| Formula | Symmetry | Case | Functional | Result |
|---|---|---|---|---|
| Zr2Ti2VN5 | R3m | - | PBEsol | cell length a 3.063 angstrom; c lattice constant 37.33 angstrom |
| SrLaAg10 | Pmmm | Pd substituting for Ag (site 2 of 5), 1 in 20 | r2SCAN | cell length a 4.616 angstrom; cell length b 5.665 angstrom; c lattice constant 9.733 angstrom; average distance from the impurity site to the 8 nearest atoms 2.809 angstrom; per-atom volume change ΔV/V0 -0.996 % |
| orthorhombic YZn2Sn2 | Cmcm, #63 | - | PBEsol | cell length a 4.321 angstrom; cell length b 22.02 angstrom; c lattice constant 4.321 angstrom; density 7.383 g/cm^3; mean nearest-neighbour (NN) spacing 2.830 angstrom; minimum distance between any two atoms 2.563 angstrom |
| tetragonal calcium tungsten oxide | - | Pb-for-Ca substitution, doped with 25% lead | HSE06 | cell length a 5.330 angstrom; c lattice constant 11.58 angstrom; average distance from the impurity site to the 8 nearest atoms 2.582 angstrom; per-atom volume change ΔV/V0 4.153 % |
| cubic Zr6AuGa | Pm-3, #200 | Zn-for-Ga substitution, site fraction 1/4 | r2SCAN | cell length a 5.496 angstrom; average distance from the impurity site to the 12 nearest atoms 3.077 angstrom; per-atom volume change ΔV/V0 0.015 % |
| tetragonal Mg5AgIn4 | P4/mmm, #123 | - | r2SCAN | cell length a 3.282 angstrom; c lattice constant 20.26 angstrom; density 5.239 g/cm^3; mean nearest-neighbour (NN) spacing 3.053 angstrom; minimum distance between any two atoms 2.851 angstrom |
| triclinic In4Ga3As2Sb5 | P1, #1 | - | PBEsol | cell length a 4.011 angstrom; cell length b 9.047 angstrom; c lattice constant 10.31 angstrom |
| trigonal GaAlAs2 | P-3m1, #164 | Zn-for-Ga substitution, site fraction 1/9 | r2SCAN | cell length a 3.781 angstrom; c lattice constant 6.021 angstrom; average distance from the impurity site to the 6 nearest atoms 2.676 angstrom; per-atom volume change ΔV/V0 -0.206 % |